When Ia3̄ Mg₃P₂(100)/P4mm BaTiO₃(100) is calculated with r2SCAN+rVV10, the ideal work of separation is 0.88 J m⁻², the shortest distance across the interface is 2.01 angstrom and the interfacial dipole energy is -0.28 eV.

When Au(111) deposited on RuO₂(110) (rutile structure) is calculated with r2SCAN+rVV10, the ideal work of separation is 1.31 J m⁻², the min(W_sep, 2γ_metal) is 1.31 J m⁻², the contact angle is 86 degrees and the separation between the metal and substrate slabs is 1.71 angstrom.

We ran r2SCAN+rVV10 on monolayer MoSTe stacked on monolayer Mo₀.₇₅W₀.₂₅S₂ and found that its adhesion energy is 17.93 meV/Å^2, its separation between the two sheets is 3.726 angstrom and its interface dipole potential step is -0.113 eV.

When Ia3̄ In₂O₃(110)/Fm3̄m K₂S(110) is calculated with r2SCAN+rVV10, the ideal work of separation is 1.30 J m⁻², the shortest distance across the interface is 2.45 angstrom and the interfacial dipole energy is 1.51 eV.

When the a-LaTaO₄/single-layer MoSe₂ interface is calculated with r2SCAN meta-GGA (remark: a learned potential made the glass; this method failed its lab check), the insulator density is 6.990 g/cc and the high-frequency dielectric constant of the insulator is 4.053.

When Si0.21875Ge0.78125/Si on Ge(001) is calculated with HSE06 + spin-orbit coupling, the band offset CBM(Si) − CBM(Si₀.₂₁₈₇₅Ge₀.₇₈₁₂₅) is -0.735 eV, the band offset VBM(Si₀.₂₁₈₇₅Ge₀.₇₈₁₂₅) − VBM(Si) is 0.390 eV, the computed bandgap of Si₀.₂₁₈₇₅Ge₀.₇₈₁₂₅ is 0.813 eV and the computed bandgap of Si is 0.469 eV.

When Fm3̄m SrF₂(111)/Pm3̄m RuAl(111) is calculated with r2SCAN+rVV10 (remark: an idealized interface; this method failed its lab check), the inverse interface capacitance (electronic and ionic response) is -1.2 m²/F and the added EOT (electronic + ionic response) is -0.4 angstrom.

When Cu₃Au(111) deposited on LiTaO₃(112̄0) (lithium niobate structure) is calculated with r2SCAN+rVV10, the separation between the metal and substrate slabs is 1.67 angstrom.

We ran r2SCAN+rVV10 with HSE06 band edges on Cmc2₁ Mg₂PN₃(100) covered by R3̄m KTbS₂(101̄4) (remark: 4f levels left out) and found that its band offset VBM(KTbS₂) − VBM(Mg₂PN₃) is -0.46 eV and its band offset CBM(KTbS₂) − CBM(Mg₂PN₃) is -2.47 eV.

We ran HSE06 + spin-orbit coupling on the AlSb/In₀.₅Al₀.₅P₀.₄₃₇₅Sb₀.₅₆₂₅ heterojunction, pseudomorphic on GaSb(001) and found that its band offset CBM(In₀.₅Al₀.₅P₀.₄₃₇₅Sb₀.₅₆₂₅) − CBM(AlSb) is -0.317 eV, its band offset VBM(AlSb) − VBM(In₀.₅Al₀.₅P₀.₄₃₇₅Sb₀.₅₆₂₅) is 0.107 eV, its computed bandgap of AlSb is 1.456 eV and its computed bandgap of In₀.₅Al₀.₅P₀.₄₃₇₅Sb₀.₅₆₂₅ is 1.247 eV.

When the interface between Sc₃Si₅ and AlGaN₂(101̄0) is calculated with r2SCAN meta-GGA, the γ_int is -0.07 J m⁻².

When Os(0001) deposited on In₂O₃(011̄2) (corundum structure) is calculated with r2SCAN+rVV10 with HSE06 band edges, the n-type barrier height is -0.03 eV.